Formula, System, Theory, Remark, Result
"free-standing Hf0.5Zr0.5O2 slab (parent phase: monoclinic P21/c, orientation: (111), cation layers: 5)", "alternating Hf/Zr layers, coverage of 3 HCl per 49 Å² surface cell on each side", r²SCAN+rVV10, not checked against measurements; sensitive to the arrangement of H, spacing between cation layers 1 and 2 (counted from the face with the higher vacuum level) 2.839 Å; spacing between cation layers 2 and 3 (counted from the face with the higher vacuum level) 2.833 Å; spacing between cation layers 3 and 4 (counted from the face with the higher vacuum level) 2.821 Å; spacing between cation layers 4 and 5 (counted from the face with the higher vacuum level) 2.823 Å
(110) slab in vacuum with 3 cation layers cleaved from bulk α-PbO2-type TiO2 (space group Pbcn), "indexed with a = 4.5 Å, b = 5.5 Å, c = 4.9 Å, no adsorbates", r²SCAN+rVV10, not checked against measurements, "spacing between cation layers 1 and 2 (counted from the surface, mean of both faces) 3.456 Å"
free-standing (001) slab of tetragonal (P42/nmc) ZrO2 with 2 cation layers, "Miller indices referred to a 3.6 × 3.6 × 5.2 Å cell, 2 H2O adsorbed per 26 Å² surface cell on each side", r²SCAN+rVV10, "not checked against measurements; the film left that phase as it relaxed, and what it became depends on the search", "spacing between cation layers 1 and 2 (counted from the surface, mean of both faces) 2.546 Å"
unsupported 5-cation-layer (111) slab cleaved from ferroelectric o-HfO2 (Pca21), "ε_biaxial = -1.5%, bare slab, polar axis ∥ [001]", r²SCAN+rVV10, not checked against measurements, spacing between cation layers 1 and 2 (counted from the polarization's positive face) 2.990 Å; spacing between cation layers 2 and 3 (counted from the polarization's positive face) 3.001 Å; spacing between cation layers 3 and 4 (counted from the polarization's positive face) 3.003 Å; spacing between cation layers 4 and 5 (counted from the polarization's positive face) 2.991 Å
freestanding (100)-oriented rutile GeO2 (P42/mnm) film 4 cation layers thick, bare surfaces, r²SCAN+rVV10, not checked against measurements, "spacing between cation layers 1 and 2 (counted from the surface, mean of both faces) 2.201 Å; spacing between cation layers 2 and 3 (counted from the surface, mean of both faces) 2.213 Å"
free-standing (0001) film of 10 cation layers cut from layered hexagonal (P63/mmc) GaN, "indexed with a = 3.3 Å, b = 3.3 Å, c = 4.7 Å, no adsorbates", r²SCAN+rVV10, not checked against measurements, "spacing between cation layers 1 and 2 (counted from the surface, mean of both faces) 2.254 Å; spacing between cation layers 2 and 3 (counted from the surface, mean of both faces) 2.364 Å; spacing between cation layers 3 and 4 (counted from the surface, mean of both faces) 2.340 Å; spacing between cation layers 4 and 5 (counted from the surface, mean of both faces) 2.349 Å; spacing between cation layers 5 and 6 (counted from the surface, mean of both faces) 2.350 Å"
a free-standing (110) film of 10 cation layers cut from rock salt (Fm-3m) MgO, "at -2% biaxial strain, bare", r²SCAN+rVV10, not checked against measurements, "spacing between cation layers 1 and 2 (counted from the surface, mean of both faces) 1.316 Å; spacing between cation layers 2 and 3 (counted from the surface, mean of both faces) 1.575 Å; spacing between cation layers 3 and 4 (counted from the surface, mean of both faces) 1.464 Å; spacing between cation layers 4 and 5 (counted from the surface, mean of both faces) 1.506 Å; spacing between cation layers 5 and 6 (counted from the surface, mean of both faces) 1.485 Å"